First-principles data

Task: estimate the EV93 result for Al4SSe5 (space group C2/m).
Answer: theoretical band gap 0.4 eV

Q: What does SCAN give for Rb2Cu2STe (space group #38)?
A: The theoretical band gap is 1.6 eV.

Task: estimate the DFT (PBEsol) result for CdZn7 (space group #225).
Answer: D(E) averaged from about 0.2 eV below to about 0.2 eV above EF 0.316 states/eV per atom

Task: estimate the r²SCAN+rVV10 result for Al3Te2Se2 (space group #12) (under biaxial strain of -0.75% in the (100) plane).
Answer: D(E) averaged from about 0.2 eV below to about 0.2 eV above EF 0.212 states/eV per atom

Task: estimate the PET-MAD-S 1.6 (machine-learned potential) result for CsLiZnF6 (space group P-31c) (remark: without LO-TO splitting).
Answer: highest-frequency Γ mode without LO–TO splitting 492 cm^-1

Task: estimate the PBE0-1/3 result for Zn3Se2Te (space group #119) (+1% uniaxial strain parallel to [100]).
Answer: strong-absorption onset (α = 10 μm⁻¹) 4.314 eV, optical reflectivity at a wavelength of 589 nm 17.98 %, refractive index at 589 nm 2.472, 589 nm extinction coefficient 0.000, refractive index at 193 nm 3.085 and 193 nm extinction coefficient 1.208

Q: What does SevenNet-0+D3(BJ) (machine-learned potential) give for Zn3STe2 (space group P3m1) (+0.5% uniaxial strain along [1-100])?
A: The cell volume per atom is 25 Å^3/atom.

Q: What does rigid-ion Morse (force field) give for Ca3Ti2O7 (space group #36) (under an applied pressure of 10 GPa)?
A: The cell volume per atom is 11 Å^3/atom.